Computed values

BaLaTe2 (No. 166) by DFT-r2SCAN → ΔEf -1.95 eV atom⁻¹
PdPt2Se2Te4 (No. 8) by rVV10 → ΔEf -0.32 eV atom⁻¹
C4Hf3Si2W3 (No. 156) by MACE-MPA-0 (machine-learned potential) → ΔEf -0.44 eV atom⁻¹
NbRu6V2Zn3 (No. 71) by DFT-HSE06 → ΔEf -0.38 eV atom⁻¹
PtSc6Se5 (No. 12) by PET-MAD-S 1.6 (machine-learned potential) → ΔEf -1.73 eV atom⁻¹
Rb2HfCl6 (R-3) by MS-PBEl (remark: doubtful: it includes the strain energy of another functional's geometry) → ΔEf -1.99 eV atom⁻¹
Hf2Zr4Si3 (Amm2) by PET-MAD-S 1.6 (machine-learned potential) → ΔEf -0.77 eV atom⁻¹
Sc3Ni2Ga (P4/mmm) by DFT (LDA) (remark: doubtful: it includes the strain energy of another functional's geometry) → ΔEf -0.55 eV atom⁻¹
AsGa4InSb4 (No. 44) by DFT-r2SCAN → ΔEf -0.26 eV atom⁻¹
Mn3V2PtC2 (Cm) by DFT-r2SCAN (remark: doubtful) → ΔEf -0.30 eV atom⁻¹
Sn4Te5 (No. 164) by DFT-HSE06 (remark: doubtful: it includes the strain energy of another functional's geometry) → ΔEf -0.23 eV atom⁻¹
GaIn3SSe3 (No. 26), two-dimensional structure, layer count 1 by vdW-DF2 (remark: doubtful: it includes the strain energy of another functional's geometry) → ΔEf -0.44 eV atom⁻¹
Hg6SeTe5 (No. 6) by DFT-PBEsol → ΔEf -0.12 eV atom⁻¹
Ge2Mg2S3Te3 (No. 8) by MACE-MPA-0 (machine-learned potential) (remark: doubtful: it relaxed to a cell whose proportions differ from the given one's by over 8%) → ΔEf -0.43 eV atom⁻¹
Pb2Sn4CdHgTe8 (Fmmm) by DFT-r2SCAN → ΔEf -0.31 eV atom⁻¹
AgBa4Li3Pd4Zn4 (No. 160) by DFT-HSE06 → ΔEf -0.46 eV atom⁻¹